Crystal & Case & Functional & Remark & Result \\
\hline
NH$_{3}$ adsorbed on the η2-phase CuAl (001) surface, Al/Cu-terminated, in the b < c < a cell setting & surface cell area 1.23 nm² & r2SCAN+rVV10//rev-vdW-DF2 & not checked against measurements & ΔE$_{ads}$ per adsorbate (mean, 0.8 nm^-2, negative = exothermic) -1.26 eV; ΔE$_{ads}$ per adsorbate (mean, 4.1 nm^-2, negative = exothermic) -1.00 eV; ΔE$_{ads}$ per adsorbate (mean, 5.7 nm^-2, negative = exothermic) -0.81 eV; ΔE$_{ads}$ per adsorbate (mean, 6.5 nm^-2, negative = exothermic) -0.72 eV \\
CH$_{3}$/RuAl(110), Al/Ru-terminated surface & surface cell area 1.01 nm² & r2SCAN+rVV10//rev-vdW-DF2 & not checked against measurements; the slab's lower magnetic state isn't used & ΔE$_{ads}$ per adsorbate (mean, 1.0 nm^-2, negative = exothermic) -2.17 eV; ΔE$_{ads}$ per adsorbate (mean, 3.9 nm^-2, negative = exothermic) -2.23 eV; ΔE$_{ads}$ per adsorbate (mean, 5.9 nm^-2, negative = exothermic) -2.08 eV; ΔE$_{ads}$ per adsorbate (mean, 7.9 nm^-2, negative = exothermic) -1.92 eV; ΔE$_{ads}$ per adsorbate (mean, 8.9 nm^-2, negative = exothermic) -1.83 eV; ΔE$_{ads}$ per adsorbate (mean, 9.9 nm^-2, negative = exothermic) -1.71 eV \\
AlF adlayer on the Al-terminated NiAl (100) facet & surface cell area 1.0 nm² & rev-vdW-DF2 & not checked against measurements; lies above a mixture of thinner and denser layers in rev-vdW-DF2 & ΔE$_{ads}$ per adsorbate (mean, 6.0 nm^-2, negative = exothermic) -2.20 eV \\
an adlayer of cod on Rh(100) & 1.82 nm² cell, cod: 1,5-cyclooctadiene & rev-vdW-DF2 & not checked against measurements & ΔE$_{ads}$ per adsorbate (mean, 0.6 nm^-2, negative = exothermic) -2.39 eV; ΔE$_{ads}$ per adsorbate (mean, 1.1 nm^-2, negative = exothermic) -2.35 eV; ΔE$_{ads}$ per adsorbate (mean, 1.7 nm^-2, negative = exothermic) -2.18 eV; ΔE$_{ads}$ per adsorbate (mean, 2.2 nm^-2, negative = exothermic) -2.07 eV; ΔE$_{ads}$ per adsorbate (mean, 2.8 nm^-2, negative = exothermic) -1.85 eV; ΔE$_{ads}$ per adsorbate (mean, 3.9 nm^-2, negative = exothermic) -1.28 eV \\
an adlayer of tmeda on Al-terminated Ni2Al3(10-11) & 1.21 nm² cell, tmeda: tetramethylethylenediamine & r2SCAN+rVV10//rev-vdW-DF2 & not checked against measurements & ΔE$_{ads}$ per adsorbate (mean, 0.8 nm^-2, negative = exothermic) -1.76 eV; ΔE$_{ads}$ per adsorbate (mean, 1.7 nm^-2, negative = exothermic) -1.41 eV; ΔE$_{ads}$ per adsorbate (mean, 2.5 nm^-2, negative = exothermic) -1.20 eV \\
adlayer of cod on Al/Cu-terminated θ-CuAl2(101) & 1.88 nm² cell, cod: 1,5-cyclooctadiene & optB88-vdW//rev-vdW-DF2 & not checked against measurements & ΔE$_{ads}$ per adsorbate (mean, 0.5 nm^-2, negative = exothermic) -0.57 eV; ΔE$_{ads}$ per adsorbate (mean, 1.6 nm^-2, negative = exothermic) -0.78 eV; ΔE$_{ads}$ per adsorbate (mean, 2.1 nm^-2, negative = exothermic) -0.83 eV; ΔE$_{ads}$ per adsorbate (mean, 3.2 nm^-2, negative = exothermic) -0.73 eV \\
NO adsorbed on Ir(100) & surface cell area 1.19 nm² & RPBE//rev-vdW-DF2 & a forced packing, past saturation & ΔE$_{ads}$ per adsorbate (mean, 14.3 nm^-2, negative = exothermic) -1.22 eV; ΔE$_{ads}$ per adsorbate (mean, 15.1 nm^-2, negative = exothermic) -0.93 eV \\